CdHg2Zn2Te5(100) surface (I-4m2), film thickness 8.9 Å by HSE06 hybrid DFT -> ⟨dNN⟩ 2.691 Å, separation of the film's two opposite outermost atomic planes 7.338 Å, shortest interatomic contact 2.608 Å